ZnO [P3m1], Ag substituting for Zn (site 6 of 6), 16.7% Ag / HSE06 / computed widest gap near the Fermi level: 0.543 eV / computed gap between filled and empty levels: 0.000 eV / net spin moment of the cell: 1 μB / largest spin moment on one atom: 0.583 μB [experimental value: undoped ZnO (wurtzite, P63mc): band gap 3.2 eV]
ThNAt [P4/nmm, #129] / PET-MAD-S 1.6+D3(BJ) (machine-learned potential) / elastic constant C44: 12.65 GPa / Poisson's ratio (Hill average): 0.202
NaBa2RuO6 [Fm-3m, #225] / PBEsol / energy of formation: -1.9 eV per atom
AlIn5Ga6O18 [P1] / PBEsol / median energy of the optical transitions: 8.303 eV / energy of mixing from InGaO3 and AlGaO3 in the P61 structure: 8.720 meV/atom
AgNCO [P2_1/m, #11], phosphorus-for-oxygen substitution, 1 in 8 / N12 (remark: doubtful: it includes the strain energy of another functional's geometry) / substitution energy: 1.5 eV
Zr8NO2 [P-3m1, #164], (10-10) facet, 11.7 Å film / SevenNet-0 (machine-learned potential) / surface energy: 1.2 J/m²
MnAu7 [C2/m] / PBEsol+DMFT / largest lasting moment of a d shell in the paramagnet: 3.914 μB / largest instantaneous moment of a d shell: 3.994 μB
Ti3Cu2 [I4/mmm, #139] / HSE06 (remark: doubtful: it includes the strain energy of another functional's geometry) / energy of formation: 0.0 eV per atom
Sc2IrCo [P4/mmm, #123] / PBEsol+DMFT / largest lasting moment of a d shell in the paramagnet: 0.350 μB / largest instantaneous moment of a d shell: 1.462 μB
Bi2CuO4 [P4/ncc, #130], molybdenum-for-bismuth substitution, 1 in 8 / BEEF-vdW (remark: not the ground state) / net spin moment of the cell: 0.999 μB / largest spin moment on one atom: 0.331 μB
Ta3TiCu6Ga2 [Cm] / HSE06 / energy of formation: 0.1 eV per atom
β-LiSn / HSE06 / computed band gap: 0.0 eV [experimental value: LiSn (phase not stated): band gap 0 eV (metallic, no gap)]